Na2CdSiS4 in I-4
functional: r2SCAN meta-GGA
ε∞: 3.98
lowest optical phonon frequency at Γ: 72 1/cm
highest optical phonon frequency for q → 0 including the nonanalytic term: 553 1/cm
average frequency of the IR-active modes: 135 1/cm

LiAs4O6Br in C2/m
functional: r2SCAN meta-GGA
ε∞: 3.79

K2CaBeF6 in Fm-3m
functional: r2SCAN meta-GGA
ε∞: 2.14
min. optical phonon freq.: 84 1/cm
highest optical phonon frequency for q → 0 including the nonanalytic term: 569 1/cm
1/ε∞ − 1/ε_0: 0.371

Pb5Bi2O4F8 in Imm2
functional: r2SCAN meta-GGA
ε∞: 4.40